detailed balance with unit sticking on rev-vdW-DF2 predicts that SiI3OCH(CH2N(CH3)2)(CH3) adsorbed on Si-terminated NiSi2(111) (remark: this method missed its lab check on binding energies) has a lg(k<sub>des</sub>/s⁻¹) at T = 200 °C of 6.3, a lg(k<sub>des</sub>/s⁻¹) at T = 300 °C of 8.6 and a lg(k<sub>des</sub>/s⁻¹) at T = 400 °C of 10.2. DFT-r2SCAN gives a Ga atom (bonded to 5 O; 3.85 Å from the defect) at an O vacancy holding two H (charge 0; as two H on metals; the missing O was bonded to 3 In and 1 Zn; nearest metals Zn at 1.9 Å, In at 2.2 Å, In at 2.2 Å, In at 2.3 Å and Zn at 3.0 Å) in am-InGaZnO<sub>4</sub> (remark: such values missed their lab check; a learned potential made the glass) a ⁷¹Ga quadrupole coupling constant (C_Q) of 9.9 MHz and an EFG asymmetry parameter η of 0.46. HSE06 on r2SCAN geometries gives an H on metal at an O vacancy holding two H (charge 0) in amorphous In-Ga-Zn oxide (In:Ga:Zn = 4:1:1) (remark: such values missed their lab check, which had only other elements; a learned potential made the glass; some sites include a lasting rearrangement of the glass) a mean abs(C_Q) for ²H over 8 sites of 0.047 MHz, a min abs(C_Q) for ²H over 8 sites of 0.017 MHz, a max. absolute ²H QCC (C_Q, 8 sites) of 0.079 MHz and a 1σ dispersion in the magnitude of C_Q (e²qQ/h) for ²H over 8 sites of 0.022 MHz. r2SCAN with HSE06 band edges predicts that La<sub>Hf</sub> in ferroelectric orthorhombic HfO<sub>2</sub> (under the most favourable growth conditions for the dopant, Δμ_La = -8.14 eV and Δμ_Hf = -9.15 eV relative to the elemental phases) (remark: not checked against measurements) has a formation energy at the VBM for charge state +1 of 2.99 eV, a formation energy at the VBM for charge state -1 of 3.84 eV and a formation energy ΔE<sub>f</sub> with the Fermi level at the center of the bandgap of 0.80 eV. harmonic transition-state theory on RPBE//rev-vdW-DF2 gives the elementary step CH<sub>3</sub>NC(CH<sub>3</sub>)(O)NCH<sub>3</sub>* → Me-amd* + O* on Ru(10-11) (Me-amd = N,N'-dimethylacetamidinate) (Me-amd: N,N'-dimethylacetamidinate) a decadic logarithm of the forward rate coefficient in s⁻¹ at 200 °C of 8.5, a decadic logarithm of the forward rate coefficient in s⁻¹ at 300 °C of 9.4, a decadic logarithm of the forward rate coefficient in s⁻¹ at 400 °C of 10.0 and a log10 of the reverse rate constant in s⁻¹ at 300 °C, per site at unit coverages of -2.4. r2SCAN+rVV10 gives adsorbed Br<sub>2</sub> on an unsupported MoS<sub>2</sub> monolayer (molecular adsorption, coverage 0.72 nm⁻²) a shortest bond from adsorbate Br to surface S of 2.75 Å and a maximum adsorption-induced Br–Br bond length change of 0.064 Å. DFT-HSE06 predicts that the P<sub>C</sub>–N<sub>C</sub> complex in 4H-SiC (4H polytype, charge +1, spin 1/2, on the hexagonal site of C and the hexagonal site of C, about C1 symmetry, nucleus: C with 4 Si at 1.87 to 1.89 Å, 3.26 Å from the atom with the most spin) (remark: sensitive to the k-mesh; rough, as it's sensitive to the k-mesh) has a ¹³C Fermi contact term a of 24.4 MHz and a dipolar ¹³C hyperfine coupling constant T (A∥ = a<sub>iso</sub> + 2T) of 1.70 MHz. rev-vdW-DF2 gives an adlayer of CH3 on Rh(111) (1.01 nm² cell) (remark: at best metastable in rev-vdW-DF2; a forced packing, past saturation) an average E<sub>ads</sub> at 12.9 adsorbates/nm², negative for exothermic adsorption of -1.09 eV. HSE06 on r2SCAN geometries gives a Zn atom (bonded to 5 O; 3.77 Å from the defect) at an O vacancy holding one H (charge -1; as H on metal; the missing O was bonded to 1 Ga and 2 Zn; nearest metals Zn at 1.6 Å, Zn at 1.7 Å, Zn at 2.1 Å, Zn at 2.2 Å and Zn at 3.3 Å) in amorphous multicomponent oxide with In, Ga and Zn cations in a mole ratio of 1:1:4 (remark: such values missed their lab check; a learned potential made the glass; it may ionize in a larger cell; metals trap two of the electrons, and in HSE06 such forms are almost never as stable as charge +1; includes a lasting rearrangement of the glass) a ⁶⁷Zn quadrupolar coupling constant C_Q of 19.3 MHz. DFT-HSE06 gives an H interstitial near the Al<sub>2</sub>O<sub>3</sub>/Al<sub>0.25</sub>Ga<sub>0.75</sub>N(0001) interface (1.4 Å into the amorphous Al2O3 from interface 1, the Ga face, (0001), of Al0.25Ga0.75N against Al2O3, bonded to 1 H at charge +1, bonded to 1 Al + 1 Ga at charge -1, Fermi level at the VBM of Al0.25Ga0.75N, against H2 molecules) (remark: one site in one model; the defect moves or rebonds away from this site; not checked against measurements) an E^f (q = +1) of -1.72 eV and an E^f (q = 0) of 1.50 eV. transition-state theory on optB88-vdW//r2SCAN+rVV10 gives tetrakis(dimethylamido)hafnium adsorbed on β-Si<sub>3</sub>N<sub>4</sub>(0001) with mixed OH/NH termination (6.0 and 6.0 groups per nm², respectively) (supercell area of 1.50 nm²) (remark: not checked against measurements; the slab has a lower form) a molecular desorption activation energy from the local Arrhenius slope at 250 °C of 1.09 eV, a log10 of the rate coefficient for molecular desorption in s⁻¹ at 150 °C of 7.6, a log10 of the rate coefficient for molecular desorption in s⁻¹ at 250 °C of 10.1, a log10 of the rate coefficient for molecular desorption in s⁻¹ at 350 °C of 11.8 and a log10 of the rate coefficient for molecular desorption in s⁻¹ at 450 °C of 13.0. transition-state theory on r2SCAN+rVV10 predicts that the reaction SiHCl3(g) → SiHCl2* + Cl* (dissociative adsorption) at the two atoms of one dimer (bare Si and bare Si) on H-terminated Si(001)-(2×1) apart from the reaction site, with one Ga atom in the nearest equivalent top-layer site not bonded to the reaction site (no H on Ga, 2.36 nm² surface cell) (remark: this method missed its lab check on barriers) has a log10(k/s⁻¹) from the adsorbed state at 800 °C of 10.8 and a log10(k/s⁻¹) from the adsorbed state at 1000 °C of 10.9. PBEsol on rescaled r2SCAN geometries predicts that an unsupported 0.5-nm-thick nanosheet with (100) faces, made of CuAl<sub>2</sub> (space group No. 140) ([001] transport at 300 K, 5-atomic-layer slab with two Al-terminated surfaces, each cleaved 1.09 Å above the underlying Al layer) (remark: not checked against measurements) has a ballistic conductance per unit width G/W of 9.47 G₀/nm, a ballistic Landauer conductance per cross-sectional area G/A of 1.47 ×10¹⁵ S/m², a ballistic G/A as a fraction of the bulk value of 1.28 and a relative conductivity σ/σ<sub>bulk</sub> (constant-τ approximation, same τ for both) of 1.15. transition-state theory on rev-vdW-DF2//r2SCAN+rVV10 predicts that the reaction [C6H5N]H* + RuO4 → [C6H5N]ORuO2(OH)* at a full inhibitor layer of aniline (bound by aniline → C6H6N* + ½ H2; 5.4 per nm²), less one molecule per cell, on bare Cu(111) surface (1.48 nm² surface unit cell, gas-phase pressure of 10 Pa) (remark: not checked against measurements; the adsorbed precursor is ionized, so this holds only at about one per cell; with estimated vibrations) has a log10(net TOF / s⁻¹) at 150 °C, without competing reactions of -3.6, a log10(net TOF / s⁻¹) at 250 °C, without competing reactions of -2.7 and a log10(net TOF / s⁻¹) at 350 °C, without competing reactions of -2.2. HSE06-D3(BJ)//r2SCAN+rVV10 predicts that the reaction CH3* + H* → CH4(g) (recombinative desorption) at neighbouring atoms of two dimers in one row (Si-CH3 and Ge-H) on (001)-(2×1) surface of Si, clean away from the reaction site (surface supercell of 2.36 nm²) (remark: r2SCAN+rVV10 missed its lab check on barriers) has a forward activation energy of 2.59 eV and a reverse reaction barrier relative to the adsorbed product state of 1.59 eV. RPBE predicts that Re<sub>Ti</sub> in rocksalt TiN (remark: not checked against measurements) has a minimum principal component of the elastic dipole tensor (positive = expansive) of 0.7 eV, an intermediate eigenvalue of the elastic dipole tensor (positive for lattice expansion) of 1.3 eV and a P<sub>1</sub> (elastic dipole principal values ordered P<sub>1</sub> ≥ P<sub>2</sub> ≥ P<sub>3</sub>, positive for dilatation of the crystal) of 1.3 eV. r2SCAN + harmonic transition-state theory predicts that a Si dangling bond (backed by three C) near the interface of SiO2 on the polar faces of 4H-SiC (0.8 Å into the 4H-SiC from interface 1, the Si face, (0001), of 4H-SiC against SiO2, total charge -1, reaction: Si-H → H in one of that atom's back bonds) (remark: one path at one site in one model; the bonds that change differ from those named; only H's modes are counted; no tunnelling; the same calculation in HSE06 missed its lab check) has a reverse H/D kinetic isotope effect at 125 °C of 2.3 and a reverse H/D kinetic isotope effect at 400 °C of 1.8. B2GP-PLYP-D3(BJ)//ωB97X-D3(BJ) predicts that CrO<sub>2</sub>Br → CrOBr + O (gas phase) (remark: not checked against measurements; the double hybrid and the other functionals disagree; spin-contaminated) has a bond dissociation energy D_0 of 5.74 eV. r2SCAN+rVV10 gives polar o-ZrO<sub>2</sub> with 6.25% of the cations replaced by Ca and 3.12% of the O sites left vacant as compensation (zero external stress, random alloy modelled by one Zr<sub>30</sub>Ca<sub>2</sub>O<sub>62</sub> SQS) (remark: the polar phase is strongly distorted) a density of 5.794 g cm⁻³ and an ω<sub>eff</sub> of the polar phonons of 257 1/cm. DFT-HSE06 gives C<sub>O</sub> in alpha-Al<sub>2</sub>O<sub>3</sub> (charge state -2) a distance between C and its 2 nearest Al neighbours of 1.82 Å, a force constant k of the C–Al stretch (2 nearest Al atoms) of 18.4 eV/Å², a distance from C to each of its 3rd to 4th closest Al neighbors of 1.88 Å and a k<sub>stretch</sub>(C–Al) for the 3rd–4th nearest Al of 12.7 eV/Å². LAK ΔSCF on r2SCAN geometries predicts that an In atom (neighbours O at 2.08, 2.12, 2.14, 2.21 and 2.28 Å; nearest metal Zn at 3.05 Å; 3.85 Å from the defect) at interstitial H (charge +1; as a hydroxyl; nearest metals Ga at 2.3 Å, Zn at 2.4 Å, Ga at 2.5 Å, Ga at 2.9 Å and In at 3.3 Å) in amorphous In-Ga-Zn oxide (In:Ga:Zn = 2:1:2) (remark: not checked against measurements; a learned potential made the glass; includes a lasting rearrangement of the glass; without the cell's charged background, about 0.2 eV higher per unit of positive charge) has an In 3d chemical shift in binding energy, referenced to the average of all In sites in the defect-free film of 0.25 eV. r2SCAN+rVV10 predicts that the reaction O-H* + SiMe3Cl → O-SiMe2Cl* + CH4 (first ligand exchange) on amorphous SiO2 with 4.1 OH per nm² (1.45 nm² cell) (remark: one patch of a glass that a learned potential made) has a Si-O bond length of the newly formed bond in the product of 1.63 Å. r2SCAN+rVV10 gives the reaction HfCl4 → HfCl2* + Cl* + Cl* (in which further bonds part too) on bare Ta(110) surface (supercell area of 1.23 nm²) (remark: not checked against measurements; other bonds change too) a reaction energy from the separated reactants to the adsorbed products, with the surface annealed of -3.80 eV. r2SCAN-D4//ωB97X-D3(BJ) gives the gas-phase dissociative electron attachment e⁻ + SnCl4(SMe2) → SnCl3(SMe2) + Cl⁻ (remark: not checked against measurements) a thermochemical threshold E<sub>th</sub>(0 K) of -0.25 eV. r2SCAN+rVV10 gives an adsorbed antimony cluster of 2 atoms on single-layer WS<sub>2</sub> (lowest-energy 3D or upright configuration) a shortest Sb-Sb internuclear distance in the cluster of 2.48 Å, a shortest adsorbate–S(surface) distance of 3.58 Å, a q<sub>B</sub>(cluster) of 0.04 e, a cluster net spin magnetic moment from Hirshfeld analysis of 0.0 Bohr magnetons and an adhesion energy relative to the free cluster frozen in its supported geometry (positive = bound) of 0.26 eV. harmonic transition-state theory on RPBE//rev-vdW-DF2 gives the dissociation of adsorbed CH<sub>3</sub>C(CH<sub>3</sub>)OH into adsorbed CH<sub>3</sub>C(CH<sub>2</sub>)OH and H on Ir(111) a decadic logarithm of the forward rate coefficient in s⁻¹ at 200 °C of 7.6, a decadic logarithm of the forward rate coefficient in s⁻¹ at 300 °C of 8.5, a decadic logarithm of the forward rate coefficient in s⁻¹ at 400 °C of 9.1 and a log10 of the reverse rate constant in s⁻¹ at 300 °C, per site at unit coverages of 6.2. r2SCAN on r2SCAN+rVV10 geometries predicts that a free-standing ZrO<sub>2</sub> slab (parent phase: monoclinic P21/c, orientation: (100), cation layers: 6) (after in-plane lattice relaxation, areas referred to the as-cut slab, bare surfaces) (remark: not checked against measurements) has a γ<sub>surf</sub> (mean of both faces) of 1.73 J m⁻², an excess energy over the monoclinic bulk crystal (space group P21/c) of 496.8 meV per cation and an absolute vacuum-level difference between the two surfaces of 0.00 eV. r2SCAN+rVV10 predicts that the reaction Hf(NMe2)4 → Hf(NMe2)3* + NMe2* (Hf(NMe2)4 = tetrakis(dimethylamido)hafnium) at a full inhibitor layer of trimethoxy(propyl)silane (bound by Si(nPr)(OMe)3 → SiC6H15O3* + ½ H2; 1.8 per nm²) on bare Pt(111) surface (supercell area of 1.67 nm²) (remark: an unconfirmed saddle) has a Bader charge on the reacting Pt atom in the transition state of 0.06 e, a Bader charge on the reacting Hf atom in the transition state of 2.48 e and a Bader charge on the reacting N atom in the transition state of -1.09 e. DFT-r2SCAN predicts that a free-standing 1.36 nm thick (110) film of WSi2 (space group I4/mmm) (6 atomic layers, 300 K, current along [1-1-1]) (remark: not checked against measurements) has a ballistic conductance per unit width G/W of 7.12 G₀/nm, a ballistic Landauer conductance per cross-sectional area G/A of 0.404 ×10¹⁵ S/m², a ballistic G/A as a fraction of the bulk value of 2.65 and a relative conductivity σ/σ<sub>bulk</sub> (constant-τ approximation, same τ for both) of 1.18. HSE06 on r2SCAN geometries gives 3C-SiC (F-43m) with N on 3.7% of the C sites (1.8×10²¹ cm⁻³) (periodic array of neutral dopants, at the undoped r2SCAN lattice, no spin-orbit coupling) (remark: not checked against measurements) an rms electron–defect scattering matrix element of the dopant multiplied by supercell volume Ω, for q = 0.96 Å⁻¹ at 0.89 eV from the conduction band edge of 31 eV Å³. rev-vdW-DF2 predicts that the SiH<sub>3</sub>OC(CH<sub>3</sub>)(CHC(CH<sub>3</sub>)(O)) surface species on Mo(321) (remark: this method missed its lab check on binding energies; a lower, chelated state may have been missed; some starts fell apart, so it may be short-lived) has a ΔG<sub>ads</sub> (harmonic approximation, 200 °C, 10 Pa) of -2.74 eV, a ΔG<sub>ads</sub> (harmonic approximation, 300 °C, 10 Pa) of -2.41 eV and a ΔG<sub>ads</sub> (harmonic approximation, 400 °C, 10 Pa) of -2.08 eV. DLPNO-CCSD(T)/CBS//B3LYP-D4 plus ωB97M-V/SMD solvation predicts that HF attack on Si(OH)<sub>2</sub>F-OH in water with cleavage of the Si-O bond (1 M etchant, 3 more waters treated explicitly, associative channel, distinct from the lowest-lying path found) (remark: this method missed its lab check) has a Gibbs free energy barrier at 25 °C (largest rise from the reactants or any preceding minimum) of 52.9 kJ mol⁻¹.